DFT results

1. Ti2V5W5 in P3m1: DFT (r2SCAN) plasma frequency 4.63 eV, rms Fermi velocity 3.89 ×10⁵ m/s, resistivity times mean free path 10.1 ×10⁻¹⁶ Ω m², lowest plasma frequency 4.60 eV, highest plasma frequency 4.70 eV, resistivity times mean free path along best axis 10.1 ×10⁻¹⁶ Ω m²
2. CaYCuSi₃ in Fmmm, orthorhombic: DFT (r2SCAN) plasma frequency 3.20 eV, rms Fermi velocity 4.74 ×10⁵ m/s, resistivity times mean free path 24.0 ×10⁻¹⁶ Ω m², lowest plasma frequency 2.52 eV, highest plasma frequency 3.81 eV, resistivity times mean free path along best axis 18.0 ×10⁻¹⁶ Ω m²
3. ZrNiPdAl in P63mc: DFT (r2SCAN) plasma frequency 4.44 eV, rms Fermi velocity 4.10 ×10⁵ m/s, resistivity times mean free path 11.1 ×10⁻¹⁶ Ω m², lowest plasma frequency 3.88 eV, highest plasma frequency 4.69 eV, resistivity times mean free path along best axis 9.93 ×10⁻¹⁶ Ω m²
4. La₂Pt₇ in R3̄m, rhombohedral: DFT (r2SCAN) plasma frequency 2.42 eV, rms Fermi velocity 2.19 ×10⁵ m/s, resistivity times mean free path 21.4 ×10⁻¹⁶ Ω m², lowest plasma frequency 2.18 eV, highest plasma frequency 2.53 eV, resistivity times mean free path along best axis 20.1 ×10⁻¹⁶ Ω m²
5. Ag₂Zn₃Al₇ in P2/m, monoclinic: DFT (r2SCAN) plasma frequency 7.00 eV, rms Fermi velocity 9.91 ×10⁵ m/s, resistivity times mean free path 10.5 ×10⁻¹⁶ Ω m², lowest plasma frequency 6.15 eV, highest plasma frequency 7.65 eV, resistivity times mean free path along best axis 9.32 ×10⁻¹⁶ Ω m²
6. Sr₁₀Si₆F in I4̄2m, tetragonal: DFT (r2SCAN) plasma frequency 1.34 eV, rms Fermi velocity 2.28 ×10⁵ m/s, resistivity times mean free path 70.7 ×10⁻¹⁶ Ω m², lowest plasma frequency 0.44 eV, highest plasma frequency 1.61 eV, resistivity times mean free path along best axis 49.3 ×10⁻¹⁶ Ω m²
7. La₂MgIn in Fm3̄m, cubic: DFT (r2SCAN) plasma frequency 2.27 eV, rms Fermi velocity 2.68 ×10⁵ m/s, resistivity times mean free path 29.2 ×10⁻¹⁶ Ω m²
8. ErCo₄B₄ in P4₂/nmc, tetragonal: DFT (r2SCAN) plasma frequency 2.11 eV, rms Fermi velocity 2.15 ×10⁵ m/s, resistivity times mean free path 27.3 ×10⁻¹⁶ Ω m², lowest plasma frequency 1.31 eV, highest plasma frequency 2.41 eV, resistivity times mean free path along best axis 21.9 ×10⁻¹⁶ Ω m²
9. BaNiCuP₂ in I4̄m2, tetragonal: DFT (r2SCAN) plasma frequency 4.43 eV, rms Fermi velocity 4.92 ×10⁵ m/s, resistivity times mean free path 13.0 ×10⁻¹⁶ Ω m², lowest plasma frequency 2.95 eV, highest plasma frequency 5.01 eV, resistivity times mean free path along best axis 10.2 ×10⁻¹⁶ Ω m²
10. La6IrPt2N in P21/c: DFT (r2SCAN) plasma frequency 1.60 eV, rms Fermi velocity 1.81 ×10⁵ m/s, resistivity times mean free path 38.2 ×10⁻¹⁶ Ω m², lowest plasma frequency 1.45 eV, highest plasma frequency 1.79 eV, resistivity times mean free path along best axis 31.4 ×10⁻¹⁶ Ω m²
11. Ba₅Bi₂P in C2/c, monoclinic: r2SCAN+rVV10 plasma frequency 0.38 eV, rms Fermi velocity 1.94 ×10⁵ m/s, resistivity times mean free path 971 ×10⁻¹⁶ Ω m², lowest plasma frequency 0.30 eV, highest plasma frequency 0.43 eV, resistivity times mean free path along best axis 811 ×10⁻¹⁶ Ω m²
12. ScCo4Al3 in P4/mmm: DFT (r2SCAN) plasma frequency 3.29 eV, rms Fermi velocity 5.37 ×10⁵ m/s, resistivity times mean free path 25.0 ×10⁻¹⁶ Ω m², lowest plasma frequency 2.44 eV, highest plasma frequency 3.65 eV, resistivity times mean free path along best axis 20.8 ×10⁻¹⁶ Ω m²
13. RhCuGa2 in Cmme: DFT (r2SCAN) plasma frequency 2.29 eV, rms Fermi velocity 5.00 ×10⁵ m/s, resistivity times mean free path 53.9 ×10⁻¹⁶ Ω m², lowest plasma frequency 2.12 eV, highest plasma frequency 2.51 eV, resistivity times mean free path along best axis 38.8 ×10⁻¹⁶ Ω m²
14. Sc₃Sb₂Te in Immm, orthorhombic: r2SCAN+rVV10 plasma frequency 3.64 eV, rms Fermi velocity 5.97 ×10⁵ m/s, resistivity times mean free path 22.6 ×10⁻¹⁶ Ω m², lowest plasma frequency 3.46 eV, highest plasma frequency 3.84 eV, resistivity times mean free path along best axis 20.9 ×10⁻¹⁶ Ω m²
15. Sr2AgIn6 in P-3m1: DFT (r2SCAN) plasma frequency 4.90 eV, rms Fermi velocity 7.49 ×10⁵ m/s, resistivity times mean free path 15.9 ×10⁻¹⁶ Ω m², lowest plasma frequency 4.19 eV, highest plasma frequency 5.21 eV, resistivity times mean free path along best axis 14.5 ×10⁻¹⁶ Ω m²
16. Mg₂InSi in P2₁/m, monoclinic: DFT (r2SCAN) plasma frequency 5.02 eV, rms Fermi velocity 8.71 ×10⁵ m/s, resistivity times mean free path 18.1 ×10⁻¹⁶ Ω m², lowest plasma frequency 4.46 eV, highest plasma frequency 5.27 eV, resistivity times mean free path along best axis 16.5 ×10⁻¹⁶ Ω m²